Relaxed structures from a DFT study of interstitial Ru at the perfect screw dislocation in Si (Fd-3m)

They can include metastable forms and reference structures, such as a clean host or a free molecule. Learned potentials proposed many of the starting structures, and made any amorphous part.

The defect in the dipole's cell (RuSi576, charge -1, net moment 1 μB), relaxed in r2SCAN:
577
Lattice="20.3435 -18.8596 1.9249 19.8426 18.8596 -1.9245 0 0 15.3992" pbc="T T T"
Si 28.893 9.818 -0.944
Si 13.283 8.968 -0.709
Si 26.659 9.074 -0.724
Si 13.28 6.611 -0.637
Si 15.507 9.765 -0.564
Si 24.413 13.009 -0.57
Si 17.769 5.871 -0.465
Si 24.446 5.922 -0.52
Si 19.977 9.036 -0.496
Si 22.198 9.843 -0.532
Si 15.504 12.121 -0.538
Si 22.19 12.201 -0.484
Si 17.722 12.928 -0.454
Si 19.987 6.679 -0.449
Si 17.799 3.518 -0.321
Si 17.696 15.284 -0.324
Si 19.906 16.102 -0.293
Si 13.575 -0.453 0.048
Si 15.741 0.361 -0.029
Si 39.01 0.374 0.033
Si 19.83 18.454 -0.037
Si 26.819 -0.337 0.085
Si 5.589 0.44 0.085
Si 29.039 0.427 0.311
Si 24.67 -3.496 0.38
Si 13.509 -2.811 0.36
Si 5.483 2.785 0.36
Si 34.484 3.447 0.417
Si 26.892 -2.681 0.518
Si 11.322 -3.7 0.646
Si 32.264 2.599 0.581
Si 7.716 3.508 0.606
Si 11.31 -6.018 0.724
Si 7.711 5.883 0.697
Si 29.14 -6.68 0.811
Si 30.018 6.673 0.865
Si 30.023 9.031 0.932
Si 9.057 -6.683 1.05
Si 9.926 6.654 1.039
Si 9.926 9.018 0.952
Si 31.367 -5.95 1.106
Si 31.364 -3.596 1.141
Si 27.77 3.652 1.237
Si 27.773 5.98 1.176
Si 12.159 9.772 1.17
Si 25.549 9.852 1.246
Si 12.207 2.677 1.345
Si 14.413 5.842 1.334
Si 25.547 12.216 1.305
Si 6.763 -2.663 1.382
Si 16.637 6.64 1.433
Si 23.331 6.705 1.413
Si 16.63 8.996 1.378
Si 23.322 9.063 1.377
Si 18.85 9.803 1.427
Si 14.378 12.904 1.374
Si 4.544 -3.487 1.502
Si 33.595 -2.89 1.46
Si 25.582 2.785 1.545
Si 14.429 3.484 1.486
Si 21.111 5.9 1.484
Si 18.84 12.159 1.466
Si 21.057 12.966 1.463
Si 10.287 -0.548 1.605
Si 18.925 2.732 1.637
Si 21.137 3.544 1.619
Si 21.027 15.321 1.602
Si 33.308 -0.585 1.834
Si 23.385 -0.382 1.925
Si 35.545 0.336 1.939
Si 2.181 0.415 1.912
Si 12.408 0.353 1.882
Si 19 0.382 1.904
Si 25.562 0.428 1.877
Si 16.792 -0.434 1.953
Si 6.673 -0.339 2.03
Ru 30.787 -0.223 2.062
Si 19.139 -16.131 2.196
Si 21.355 -15.311 2.209
Si 21.298 -3.54 2.205
Si 16.841 -2.786 2.183
Si 23.513 -2.728 2.247
Si 21.345 -12.953 2.337
Si 19.096 -6.703 2.337
Si 21.316 -5.895 2.343
Si 14.627 -3.588 2.29
Si 35.611 2.693 2.295
Si 4.357 3.576 2.285
Si 16.869 -12.232 2.384
Si 23.566 -12.144 2.406
Si 16.874 -9.869 2.43
Si 23.577 -9.783 2.435
Si 19.097 -9.062 2.382
Si 14.637 -5.943 2.422
Si 14.643 -13.041 2.484
Si 25.821 -6.602 2.498
Si 28.112 -3.415 2.52
Si 10.157 -2.772 2.514
Si 12.415 -9.088 2.631
Si 25.799 -8.965 2.565
Si 12.421 -6.74 2.635
Si 31.129 3.504 2.601
Si 28.059 -5.804 2.671
Si 8.813 2.867 2.652
Si 31.144 5.864 2.726
Si 30.303 -2.451 2.889
Si 8.709 0.561 2.931
Si 28.896 9.83 2.912
Si 7.937 -5.865 3.042
Si 11.061 5.849 3.031
Si 32.499 -6.733 3.066
Si 28.877 2.916 3.129
Si 13.279 8.995 3.138
Si 26.667 9.07 3.147
Si 7.948 -3.496 3.158
Si 28.819 0.614 3.195
Si 11.063 3.482 3.176
Si 13.286 6.633 3.215
Si 26.67 6.711 3.161
Si 24.446 5.929 3.336
Si 15.507 9.776 3.285
Si 22.196 9.837 3.315
Si 15.497 12.132 3.31
Si 24.41 13 3.268
Si 34.706 -3.602 3.418
Si 17.763 5.864 3.381
Si 19.983 6.673 3.396
Si 19.975 9.03 3.351
Si 22.188 12.194 3.362
Si 17.715 12.939 3.395
Si 36.912 -2.788 3.537
Si 3.393 -2.718 3.484
Si 15.571 2.695 3.469
Si 17.788 3.508 3.523
Si 24.467 3.575 3.464
Si 17.689 15.297 3.525
Si 22.257 2.764 3.565
Si 19.901 16.106 3.559
Si 3.235 -0.378 3.822
Si 26.757 -0.351 3.795
Si 36.815 -0.433 3.779
Si 15.614 0.353 3.827
Si 22.312 0.413 3.829
Si 39.038 0.379 3.833
Si 19.812 18.457 3.823
Si 13.387 -0.46 3.93
Si 20.119 -0.404 3.856
Si 5.402 0.437 3.9
Si 32.448 0.523 3.922
Si 22.488 -16.094 4.105
Si 17.963 -3.57 4.123
Si 20.176 -2.756 4.098
Si 17.999 -15.364 4.152
Si 24.666 -3.493 4.23
Si 13.496 -2.804 4.208
Si 5.471 2.796 4.209
Si 17.995 -13 4.286
Si 24.69 -12.928 4.332
Si 20.218 -12.189 4.27
Si 20.222 -9.828 4.308
Si 22.446 -9.021 4.345
Si 15.762 -6.724 4.334
Si 22.448 -6.661 4.291
Si 17.981 -5.924 4.255
Si 26.896 -2.685 4.334
Si 34.521 3.542 4.279
Si 15.76 -9.08 4.369
Si 24.672 -5.853 4.381
Si 13.534 -12.234 4.453
Si 26.914 -12.14 4.498
Si 13.541 -9.883 4.51
Si 26.921 -9.781 4.505
Si 11.262 -3.525 4.461
Si 32.295 2.799 4.456
Si 7.658 3.688 4.489
Si 11.269 -5.899 4.56
Si 30.368 -0.132 4.628
Si 7.673 6.008 4.559
Si 29.15 -9.016 4.741
Si 29.16 -6.65 4.653
Si 30.017 6.666 4.72
Si 9.932 9.038 4.795
Si 30.02 9.025 4.783
Si 9.053 -6.666 4.909
Si 31.383 -5.879 4.924
Si 31.355 -3.504 4.888
Si 9.925 6.677 4.879
Si 12.155 9.813 5.014
Si 27.793 5.917 5.063
Si 25.536 9.871 5.093
Si 6.772 -2.695 5.202
Si 12.217 2.647 5.222
Si 27.791 3.555 5.164
Si 14.413 5.827 5.178
Si 16.63 8.993 5.223
Si 23.317 9.066 5.227
Si 25.534 12.225 5.157
Si 14.375 12.934 5.216
Si 4.55 -3.502 5.34
Si 33.572 -2.765 5.323
Si 14.439 3.465 5.339
Si 21.104 5.903 5.332
Si 16.637 6.635 5.282
Si 23.322 6.709 5.263
Si 18.852 9.803 5.274
Si 18.843 12.162 5.31
Si 21.063 12.97 5.31
Si 25.576 2.791 5.402
Si 21.036 15.328 5.447
Si 8.689 0.532 5.453
Si 18.917 2.732 5.482
Si 21.128 3.548 5.466
Si 6.568 -0.371 5.734
Si 33.629 -0.41 5.69
Si 18.981 0.381 5.729
Si 25.666 0.444 5.706
Si 16.79 -0.436 5.755
Si 23.454 -0.372 5.777
Si 2.181 0.412 5.803
Si 35.805 0.373 5.781
Si 12.306 0.323 5.876
Si 19.15 -16.13 6.033
Si 16.834 -2.786 6.023
Si 21.365 -15.319 6.051
Si 14.622 -3.593 6.135
Si 21.305 -3.529 6.055
Si 23.523 -2.717 6.099
Si 35.669 2.715 6.121
Si 4.353 3.57 6.139
Si 21.35 -12.962 6.182
Si 16.893 -12.193 6.235
Si 19.109 -9.043 6.233
Si 19.104 -6.689 6.189
Si 21.324 -5.885 6.194
Si 14.673 -12.975 6.345
Si 23.57 -12.158 6.254
Si 16.889 -9.84 6.281
Si 23.569 -9.801 6.283
Si 25.794 -6.656 6.344
Si 14.637 -5.947 6.263
Si 25.796 -9.018 6.41
Si 12.412 -6.728 6.438
Si 28.015 -3.508 6.385
Si 8.821 2.756 6.357
Si 12.41 -9.084 6.455
Si 28.02 -5.871 6.522
Si 10.166 -2.881 6.508
Si 31.123 3.522 6.488
Si 31.134 5.881 6.597
Si 10.269 -0.575 6.781
Si 28.892 9.824 6.761
Si 32.49 -6.68 6.911
Si 7.92 -5.86 6.9
Si 30.274 -2.931 6.876
Si 30.412 -0.629 6.948
Si 11.043 5.849 6.87
Si 7.917 -3.495 7.036
Si 11.031 3.48 6.996
Si 13.28 6.619 7.048
Si 26.649 6.745 6.985
Si 13.28 8.978 6.964
Si 26.655 9.089 6.983
Si 28.916 2.765 7.082
Si 15.503 9.775 7.124
Si 15.498 12.134 7.145
Si 24.414 13.008 7.129
Si 17.771 5.869 7.232
Si 24.44 5.931 7.183
Si 19.978 9.036 7.202
Si 22.199 9.843 7.167
Si 22.19 12.202 7.215
Si 17.718 12.934 7.241
Si 34.696 -3.566 7.251
Si 3.411 -2.721 7.326
Si 15.589 2.701 7.327
Si 24.453 3.576 7.318
Si 19.989 6.679 7.25
Si 36.913 -2.778 7.391
Si 22.243 2.766 7.412
Si 17.801 3.516 7.378
Si 17.693 15.29 7.37
Si 19.906 16.103 7.404
Si 13.578 -0.453 7.749
Si 3.357 -0.378 7.681
Si 20.084 -0.404 7.691
Si 26.661 -0.375 7.729
Si 36.874 -0.429 7.68
Si 32.451 0.326 7.659
Si 15.746 0.36 7.671
Si 22.286 0.413 7.651
Si 39.06 0.387 7.711
Si 19.836 18.454 7.665
Si 5.585 0.438 7.781
Si 20.167 -2.755 7.945
Si 22.482 -16.094 7.963
Si 18.037 -15.335 7.995
Si 17.954 -3.564 7.97
Si 28.76 0.561 8.046
Si 18.016 -12.98 8.132
Si 20.233 -12.179 8.116
Si 22.445 -6.664 8.142
Si 17.974 -5.919 8.105
Si 24.65 -3.507 8.083
Si 13.51 -2.811 8.06
Si 5.481 2.782 8.058
Si 34.525 3.477 8.11
Si 24.688 -12.934 8.191
Si 20.228 -9.823 8.156
Si 15.758 -9.075 8.222
Si 22.449 -9.021 8.193
Si 15.754 -6.72 8.186
Si 24.667 -5.865 8.229
Si 26.871 -2.703 8.218
Si 13.528 -12.213 8.31
Si 11.323 -3.699 8.347
Si 32.307 2.658 8.252
Si 7.715 3.504 8.304
Si 26.905 -12.134 8.397
Si 13.528 -9.853 8.363
Si 26.911 -9.784 8.385
Si 11.311 -6.017 8.425
Si 7.709 5.878 8.396
Si 29.151 -6.68 8.513
Si 29.147 -9.041 8.598
Si 30.015 6.687 8.58
Si 30.023 9.043 8.642
Si 9.926 6.645 8.737
Si 9.927 9.007 8.651
Si 9.057 -6.679 8.753
Si 31.383 -5.95 8.839
Si 31.383 -3.599 8.892
Si 27.765 6.008 8.888
Si 12.17 9.733 8.864
Si 12.206 2.678 9.043
Si 27.762 3.687 8.962
Si 14.411 5.843 9.023
Si 25.548 9.855 8.956
Si 25.545 12.219 9.01
Si 6.762 -2.665 9.081
Si 16.636 6.639 9.126
Si 23.329 6.708 9.119
Si 16.629 8.995 9.066
Si 23.321 9.066 9.079
Si 18.849 9.803 9.123
Si 14.387 12.892 9.069
Si 4.543 -3.488 9.201
Si 33.594 -2.814 9.203
Si 25.577 2.793 9.245
Si 14.428 3.485 9.18
Si 21.11 5.901 9.187
Si 18.838 12.16 9.162
Si 21.056 12.966 9.161
Si 10.286 -0.548 9.304
Si 18.925 2.733 9.341
Si 21.137 3.545 9.326
Si 21.025 15.321 9.301
Si 33.539 -0.47 9.563
Si 23.344 -0.381 9.63
Si 2.185 0.413 9.614
Si 12.408 0.354 9.581
Si 19.003 0.383 9.615
Si 25.508 0.433 9.57
Si 35.738 0.355 9.63
Si 16.794 -0.431 9.659
Si 6.666 -0.341 9.73
Si 19.156 -16.121 9.888
Si 21.366 -15.307 9.906
Si 21.289 -3.54 9.905
Si 16.842 -2.784 9.885
Si 23.5 -2.726 9.948
Si 21.349 -12.952 10.035
Si 19.096 -6.7 10.037
Si 21.314 -5.895 10.043
Si 14.628 -3.586 9.991
Si 35.659 2.701 9.981
Si 4.355 3.57 9.986
Si 16.885 -12.217 10.082
Si 23.567 -12.151 10.105
Si 16.88 -9.859 10.129
Si 23.569 -9.793 10.135
Si 19.102 -9.056 10.082
Si 14.639 -5.941 10.124
Si 14.661 -13.02 10.181
Si 25.795 -6.634 10.198
Si 28.04 -3.504 10.247
Si 10.157 -2.771 10.214
Si 12.417 -9.082 10.336
Si 25.788 -8.989 10.266
Si 12.422 -6.735 10.338
Si 31.162 3.483 10.294
Si 28.031 -5.871 10.375
Si 8.81 2.864 10.352
Si 31.157 5.849 10.422
Si 28.78 0.583 10.498
Si 8.704 0.559 10.631
Si 28.896 9.834 10.62
Si 7.936 -5.863 10.745
Si 11.059 5.843 10.732
Si 32.523 -6.786 10.765
Si 30.271 -2.815 10.796
Si 28.914 2.879 10.812
Si 13.287 8.97 10.838
Si 7.947 -3.494 10.859
Si 11.06 3.478 10.876
Si 13.289 6.616 10.914
Si 26.673 6.71 10.88
Si 26.667 9.07 10.858
Si 24.448 5.928 11.041
Si 19.972 9.031 11.05
Si 15.512 9.759 10.978
Si 22.193 9.838 11.016
Si 15.509 12.111 11.001
Si 24.407 13.001 10.97
Si 34.717 -3.613 11.118
Si 17.76 5.866 11.08
Si 19.98 6.675 11.097
Si 22.186 12.195 11.062
Si 17.72 12.932 11.097
Si 36.923 -2.793 11.243
Si 3.391 -2.719 11.183
Si 15.568 2.699 11.168
Si 17.786 3.51 11.224
Si 24.475 3.573 11.174
Si 17.696 15.29 11.23
Si 22.263 2.764 11.272
Si 19.903 16.104 11.261
Si 26.779 -0.334 11.447
Si 3.228 -0.38 11.53
Si 36.865 -0.441 11.518
Si 15.613 0.356 11.529
Si 13.386 -0.458 11.631
Si 20.129 -0.401 11.57
Si 32.519 0.337 11.583
Si 5.396 0.434 11.605
Si 22.326 0.415 11.557
Si 39.069 0.377 11.556
Si 19.808 18.452 11.553
Si 30.4 -0.599 11.654
Si 22.487 -16.097 11.807
Si 18.031 -15.346 11.849
Si 17.963 -3.568 11.825
Si 20.176 -2.755 11.803
Si 24.653 -3.488 11.929
Si 13.496 -2.802 11.909
Si 5.467 2.792 11.912
Si 18.009 -12.989 11.985
Si 24.685 -12.936 12.033
Si 20.229 -12.181 11.971
Si 20.225 -9.824 12.009
Si 22.447 -9.019 12.046
Si 15.763 -6.725 12.036
Si 22.446 -6.659 11.992
Si 17.982 -5.924 11.957
Si 26.875 -2.672 12.041
Si 34.519 3.478 11.969
Si 15.763 -9.082 12.071
Si 24.668 -5.853 12.081
Si 32.304 2.664 12.123
Si 13.543 -12.24 12.153
Si 26.909 -12.156 12.199
Si 13.544 -9.886 12.213
Si 26.911 -9.802 12.207
Si 11.263 -3.523 12.161
Si 7.654 3.681 12.192
Si 11.269 -5.897 12.262
Si 7.668 6 12.263
Si 29.14 -9.053 12.445
Si 29.146 -6.696 12.364
Si 30.028 6.646 12.417
Si 9.929 9.02 12.503
Si 30.025 9.013 12.481
Si 9.053 -6.663 12.613
Si 9.921 6.663 12.583
Si 31.405 -6.049 12.658
Si 31.414 -3.735 12.683
Si 12.166 9.753 12.73
Si 27.816 5.873 12.76
Si 25.534 9.872 12.797
Si 6.77 -2.695 12.903
Si 12.216 2.647 12.923
Si 27.845 3.493 12.871
Si 14.412 5.827 12.885
Si 16.63 8.992 12.926
Si 23.316 9.064 12.928
Si 25.532 12.226 12.859
Si 14.393 12.875 12.916
Si 4.548 -3.502 13.041
Si 33.591 -2.85 13.044
Si 14.437 3.465 13.042
Si 21.103 5.903 13.033
Si 16.636 6.634 12.984
Si 23.322 6.706 12.966
Si 18.851 9.801 12.975
Si 18.844 12.158 13.014
Si 21.063 12.969 13.012
Si 25.607 2.782 13.102
Si 21.036 15.326 13.15
Si 8.687 0.53 13.153
Si 18.917 2.734 13.183
Si 21.129 3.548 13.168
Si 6.567 -0.372 13.436
Si 18.983 0.382 13.436
Si 25.764 0.446 13.431
Si 33.603 -0.51 13.461
Si 16.79 -0.435 13.458
Si 23.521 -0.367 13.489
Si 35.772 0.335 13.498
Si 2.177 0.41 13.519
Si 12.304 0.323 13.576
Si 19.153 -16.131 13.741
Si 16.834 -2.786 13.725
Si 21.366 -15.32 13.755
Si 14.622 -3.594 13.836
Si 21.308 -3.527 13.758
Si 23.527 -2.714 13.806
Si 35.65 2.68 13.834
Si 4.349 3.569 13.843
Si 21.35 -12.964 13.885
Si 16.883 -12.216 13.935
Si 19.104 -9.051 13.935
Si 19.104 -6.694 13.891
Si 21.325 -5.885 13.896
Si 14.662 -13.021 14.041
Si 23.569 -12.16 13.956
Si 16.882 -9.857 13.982
Si 23.566 -9.804 13.984
Si 25.788 -6.662 14.042
Si 14.637 -5.948 13.964
Si 25.792 -9.023 14.11
Si 12.413 -6.731 14.138
Si 28.013 -3.515 14.076
Si 30.29 -0.629 14.083
Si 8.821 2.754 14.059
Si 12.411 -9.088 14.156
Si 28.01 -5.879 14.218
Si 10.166 -2.881 14.207
Si 31.144 3.466 14.17
Si 31.146 5.841 14.284
Si 30.273 -2.914 14.509
Si 10.268 -0.576 14.481
Si 32.514 -6.762 14.642
Si 7.918 -5.858 14.601
Si 11.043 5.845 14.575
Si 7.916 -3.494 14.737
Si 11.03 3.477 14.699
Si 26.66 6.724 14.674
Si 28.971 2.682 14.799
Si 34.728 -3.64 14.95
Si 3.41 -2.72 15.028
Si 15.587 2.702 15.028
Si 24.466 3.565 15.014
Si 36.916 -2.794 15.097
Si 22.252 2.763 15.108
Si 32.174 0.251 15.299
Si 22.316 0.41 15.349
Si 3.362 -0.377 15.387
Si 20.104 -0.404 15.389
Si 36.803 -0.449 15.421
Si 20.17 -2.755 15.647
Si 22.479 -16.096 15.669
Si 18.02 -15.353 15.7
Si 17.956 -3.565 15.671
Si 18.006 -12.995 15.835
Si 20.226 -12.185 15.818
Si 22.452 -6.661 15.843
Si 17.974 -5.921 15.805
Si 24.686 -12.935 15.893
Si 20.227 -9.827 15.857
Si 15.756 -9.082 15.921
Si 22.449 -9.019 15.894
Si 15.753 -6.725 15.886
Si 24.676 -5.855 15.929
Si 13.528 -12.231 16.005
Si 26.901 -12.135 16.098
Si 13.528 -9.866 16.059
Si 26.907 -9.785 16.085
Si 29.14 -9.041 16.299
